* WIrB4 (tungsten iridium boride) [P-6m2]: r2SCAN net spin moment 0.00 μB per atom
* Fe14CoGe (iron cobalt germanide) [Cmmm]: r2SCAN net spin moment 2.41 μB per atom
* intermetallic Zr3Zn [I4/mmm]: PBEsol net spin moment 0.00 μB per atom
* Hf3Ge2 (hafnium germanide) [P4/mbm]: PBEsol net spin moment 0.00 μB per atom